First-principles data

OH-covered monoclinic HfO$_2$($\bar{1}$11) (2.3 terminal OH nm⁻², 2.3 bridging OH nm⁻²), band of the skeletal bend at CH bonded to two C (the 2nd highest in wavenumber of 3 such; one mode per cell) at the reacting site after the step OH* + aniline → NHPh* + H2O, 1.3 nm² surface cell by r²SCAN+rVV10 (remark: the product may have lower forms) → assigned motion's contribution to the vibrational band 48 %
OH-terminated amorphous InGaZnO$_4$ (6.9 OH nm⁻²), band of the Mo-Cl stretch of Cl bonded to Mo (mixed with the In-O stretch of OH bonded to Ga and In; one mode per cell) at the reacting site before the step O-H* + O-MoO2Cl* → (O)2MoO2* + HCl (earlier: MoO2Cl2 binds at O-H and loses Cl as HCl), 1.2 nm² surface cell by r²SCAN+rVV10 (remark: one small patch, and a learned potential made the glass; less sure, as it couples to atoms that were held) → assigned motion's contribution to the vibrational band 39 %
NH$_2$/H-terminated Si(100)-(2×1) (one of each per dimer, all NH$_2$ on the same side of the dimer row), band of the bend of SiH bonded to three Si (mixed with the wag of NH2 bonded to Si; 2 modes per cell) at the reacting site after the step N-H* + SiMe3(NMe2) → N-SiMe3* + HNMe2, 1.2 nm² surface cell by r²SCAN+rVV10 (remark: the product may have lower forms) → assigned motion's contribution to the vibrational band 78 %
bare ruthenium (0001) substrate, band of the bend of CH bonded to two C and Ru (mixed with the bend of CH bonded to two C and two Ru; the 2nd highest in wavenumber of 6 such; one mode per cell) at the reacting site before the step C5H5* → C5H4* + H* (earlier: Cp is adsorbed alone), 1.0 nm² surface cell by r²SCAN+rVV10 → assigned motion's contribution to the vibrational band 75 %
pristine GaN(10$\bar{1}$0), band of the antisymmetric deformation of CH3 bonded to N (mixed with the umbrella of CH3 bonded to N; the lower in wavenumber of 2 such; 2 modes per cell) at the reacting site after the step SiMe3(NMe2) → SiMe3* + NMe2*, 1.0 nm² surface cell by r²SCAN+rVV10 (remark: the product may have lower forms) → assigned motion's contribution to the vibrational band 62 %
($\bar{1}$11) facet of monoclinic ZrO$_2$ hydroxylated to 4.5 bridging OH sites per nm², band of the Si-O stretch of O bonded to Si and two Zr (mixed with the skeletal bend at Si bonded to three C and O; one mode per cell) at the reacting site after the step O-H* + SiMe3(NMe2) → O-SiMe3* + HNMe2, 1.3 nm² surface cell by r²SCAN+rVV10 (remark: the product may have lower forms) → assigned motion's contribution to the vibrational band 65 %
α-cristobalite SiO2(101) with 4.9 single silanols per nm², band of the torsion of OH bonded to Si (one mode per cell) at the reacting site before the step Hf-O-H* + ZrCl4 → Hf-O-ZrCl3* + HCl (earlier: HfCl4 binds at O-H and loses Cl as HCl, then H2O replaces the grafted group's Cl with OH, releasing HCl (three times)), 1.6 nm² cell by r²SCAN+rVV10 → assigned motion's contribution to the vibrational band 76 %
hydroxylated α-Al$_2$O$_3$(0001) (15.3 bridging OH/nm²), band of the O-C stretch of CH3 bonded to O (mixed with the bend of OH bonded to two Al and Hf; one mode per cell) at the reacting site after the step O-H* + Hf(MeCp)2Me(OMe) → O-Hf(MeCp)2(OMe)* + CH4, 1.4 nm² surface cell by r²SCAN+rVV10 (remark: the product may have lower forms) → assigned motion's contribution to the vibrational band 67 %
NH$_2$/NH-terminated β-Si$_3$N$_4$(0001) (6.0 NH$_2$ nm⁻², 6.0 NH nm⁻²), band of the antisymmetric deformation of CH3 bonded to C (mixed with the scissor of CH2 bonded to C and N; 2 modes per cell) at the reacting site after the step N-Hf(NH2)(NEtMe)2* + NH3 → N-Hf(NH2)2(NEtMe)* + HNEtMe (earlier: Hf(NEtMe)4 binds at N-H and loses NEtMe as HNEtMe, then NH3 replaces the grafted group's NEtMe with NH2, releasing HNEtMe), 1.5 nm² surface cell by r²SCAN+rVV10 (remark: the product may have lower forms) → assigned motion's contribution to the vibrational band 71 %
AlN(10$\bar{1}$0) surface with each top-layer Al capped by one OH and each top-layer N by one H, band of the Al-O stretch of OH bonded to Al (one mode per cell), 0.9 nm² surface cell by r²SCAN+rVV10 → assigned motion's contribution to the vibrational band 76 %
bare molybdenum (110) substrate, band of the rock of NH2 bonded to Mo and N (mixed with the twist of NH2 bonded to Mo and N; bend of NH bonded to two Mo and N; one mode per cell) at the reacting site after the step N2H4 → NHNH2* + H* (N2H4 dissociates at a bond to H), 1.1 nm² surface cell by r²SCAN+rVV10 (remark: the product may have lower forms) → assigned motion's contribution to the vibrational band 60 %